Computed values

Na₂ZnGeSe₄ [I4̄] | r2SCAN+rVV10 | heat of formation: -0.9 eV atom⁻¹
Li-Sc-Bi compound Li₃ScBi₂ [Pn3̄m] | r2SCAN+rVV10 | mass per unit volume: 5.36 g/cm3 | E_hull (compound itself excluded from the hull): 61 meV/atom | E_coh per atom: 3.00 eV atom⁻¹
magnesium hafnium tantalum oxide MgHfTa₂O₆ [P1] | DFT (PBE) | total magnetic moment per atom: 0.0 μ_B/atom
lutetium indium chloride LuIn₃Cl₆ [R3] | DFT (PBE) | total magnetic moment per atom: 0.0 μ_B/atom